Computed values

Compound & Symmetry & System & Method & Remark & Result \\
\hline
amorphous mixed oxide of indium, gallium and zinc in the atomic proportions 3:1:1 & - & Ga atom (bonded to 4 O; 3.07 Å from the defect) at interstitial H (charge -1; as H on metal; nearest metals Ga at 1.6 Å, Ga at 2.1 Å, Ga at 3.1 Å, In at 3.2 Å and In at 3.2 Å) & r2SCAN & not checked against measurements; a learned potential made the glass; usually not the lowest form at this charge; without the cell's charged background, about 0.2 eV higher per unit of positive charge; with the core hole its sign may differ & initial-state Ga 1s binding-energy shift (relative to its element's mean in the defect-free film) -0.33 eV; initial-state Ga 1s binding-energy shift (relative to the same atom without the defect) -0.46 eV \\
substrate-free Hf0.5Zr0.5O2 film with a thickness of 8 cation layers, cut parallel to the (011) plane of the polar Pca21 crystal & - & spontaneous polarization along c, Hf and Zr on alternating atomic planes, 2:1 F-for-O exchange, 3 O replaced per 37 Å² of each surface & r²SCAN+rVV10 & not checked against measurements & effective coordination number in cation layer 1 (counted from the polarization's positive face) 5.7; effective coordination number in cation layer 2 (counted from the polarization's positive face) 7.2; effective coordination number in cation layer 3 (counted from the polarization's positive face) 6.7; effective coordination number in cation layer 4 (counted from the polarization's positive face) 6.7; effective coordination number in cation layer 5 (counted from the polarization's positive face) 6.5; effective coordination number in cation layer 6 (counted from the polarization's positive face) 6.5 \\
gas-phase ion-pair formation e⁻ + As(tBu)Cl2 → AsCl2⁻ + tBu⁺ + e⁻ & - & - & B2GP-PLYP-D3(BJ)//ωB97X-D3(BJ) & not checked against measurements; a ground state's spin is unsure & thermochemical threshold energy at 0 K 7.50 eV \\
t-ZrO2 (101) slab in vacuum (P42/nmc, 2 cation layers) & - & indexed in a 3.6 × 3.6 × 5.2 Å basis, double-sided H2O adsorption, 4 per side per 45 Å² cell & r²SCAN+rVV10 & not checked against measurements & mean bond length in cation layer 1 (counted from the surface, mean of both faces) 2.125 Å \\
hydroxyl-terminated monoclinic HfO2(-111) with 2.3 terminal and 2.3 bridged OH per nm² & - & loss peak (mostly the O-H stretch of OH bonded to Hf) in the infrared difference spectrum (after less before, reacting groups only, field normal to the surface, 20 cm-1 line width) of the step O-H* + Hf(OMe)4 → O-Hf(OMe)3* + MeOH, simulation cell of 1.3 nm² & r²SCAN+rVV10 & not checked against measurements; the product may have lower forms & infrared intensity lost (per cell, as that of one line of the same height) 13 km/mol \\
Al3Zr & Pm-3m & Zr on Al's site paired with one Al vacancy & r2SCAN & this method missed its lab check on diffusion in compounds & migration barrier 1.00 eV; activation energy of diffusion, formation plus migration (stoichiometric crystal at 300 °C) 2.77 eV \\
an adlayer of atomic O on Ru(0001) & - & 1.02 nm² cell & rev-vdW-DF2 & - & mean formation energy per adsorbate (13.8 per nm², against O2(g)) -2.41 eV; mean formation energy per adsorbate (15.7 per nm², against O2(g)) -2.28 eV \\
Si(100)-(2×1), with one F on each dimer atom & - & surface F atom (bonded to Si of the adsorbate; 0.3 Å above the adsorbate-free surface's top heavy atom) beside reacted SiHCl3 (split into Cl2FHSi (with F from the slab, with no bond to the surface) and Cl (on Si)), coverage 0.85 per nm² & r²SCAN on r²SCAN+rVV10 geometries & other products may be lower & Bader charge of F (ground state) -0.85 e; Bader charge of F (with the core hole, counting its charge) -0.04 e \\
Pd2Al3 & P-3m1 & palladium-on-aluminum antisite (Pd_Al), Al 1a site & LAK + defect scattering theory & not checked against measurements & residual resistivity in the dilute limit (averaged over directions) 13.1 μΩ cm per at.% \\
[Hg(CH3N5)(OH)(H2O)2]⁺ cation in water & - & distorted seesaw, singlet, ligand bound by 1 ring N, protonated at ring N; ligand, in any protonation state: 5-aminotetrazolate & ωB97M-V/SMD//B3LYP-D4 with no outer waters & - & Wiberg bond order from Hg to the ligand's ring N 0.35; Wiberg bond order from Hg to hydroxide 0.48 \\
ferroelectric lithium tantalate & - & boron on the lithium site (B_Li), each chemical potential set to the energy per atom of the pure element & HSE06 & not checked against measurements & formation energy with Fermi level in mid gap 0.15 eV; most stable charge with Fermi level in mid gap 2 e; formation energy with Fermi level at valence band top (charge +2) -5.34 eV; formation energy with Fermi level at valence band top (charge 0) 4.59 eV \\
the gas-phase dissociation CHFBr2⁻ (in loosely held pieces) → CHFBr⁻ + Br & - & - & ωB97M-V//ωB97X-D3(BJ) & not checked against measurements & dissociation energy at 0 K 2.35 eV \\